Cd4ZnSe5 (11-20) surface in R3m, 6.3 Å film / DFT-LDA / ionisation energy: 5.77 eV
Tl2ZnSnSe4 (100) surface in I-42m, 4.0 Å film / DFT (PBEsol) / ionisation energy: 5.47 eV
LaPd2Al2 in P4/nmm / DFT (PBEsol) / D(E) averaged from about 0.4 eV below to about 0.4 eV above EF: 0.717 states/eV per atom
WPt9Cu2 in P4/mmm, Ni substituting for Cu, 1 in 8 / DFT (PBEsol) (remark: doubtful: two programs disagree under PBEsol) / net magnetic moment of the simulation cell (spin only): 1.287 μB / maximum local spin moment: 0.631 μB